At the r2SCAN level, S substituting for Si at the Σ9 (221)[1-10] symmetric tilt grain boundary in fluorite CoSi2 (on a Si site at a distance of 2.8 Å from the grain boundary plane, 1 solute atom per 1.27 nm² of boundary) (remark: not checked against measurements) shows a solute segregation energy, referenced to a substitutional site in bulk CoSi2 (negative values favour segregation) of -0.27 eV. According to RPBE, carbon substituted for silicon at the coincidence interface between silicon-terminated CoSi2(111) and tantalum-terminated WC-structured TaN(0001) (one solute per 0.86 nm² of interface, lattice-matched at 7:12 surface cells with a 10.9° twist, mismatch strain of -2.2% and -2.2% taken up by TaN) (remark: not checked against measurements; an idealized interface, with no sites tried inside the TaN; the solute relaxes over 1 Å off that site) has a solute segregation energy to the energetically preferred site from a substitutional site in bulk CoSi2 (negative if bound) of -2.20 eV. At the r2SCAN level, Al substituting for Co at the coincidence interface of Si-terminated CoSi2(111) with Ti(0001) (occupying the Co lattice site 1.6 Å from the boundary plane, 0.86 nm² of interface per impurity atom, 7:12 surface cell coincidence, in-plane misorientation 10.9°, Ti slab strained by -2.2% and -2.2%) (remark: not checked against measurements; an idealized interface, with no sites tried inside the Ti; the partner has distorted; the host has moments that may be an artifact; the interface was relaxed in a higher electronic state) shows a solute segregation energy, referenced to a substitutional site in bulk CoSi2 (negative values favour segregation) of -0.40 eV. According to RPBE, S substituting for Co at the coincidence interface of Si-terminated CoSi2(111) with bcc Ta(110) (one solute atom per 1.22 nm², matched at 5:8 surface cells, rotated by 24.7°, Ta strained by 0.5% and -1.5%) (remark: not checked against measurements; an idealized interface, with no sites tried inside the Ta; the solute relaxes over 1 Å off that site) has a solute segregation energy to the energetically preferred site from a substitutional site in bulk CoSi2 (negative if bound) of -0.44 eV.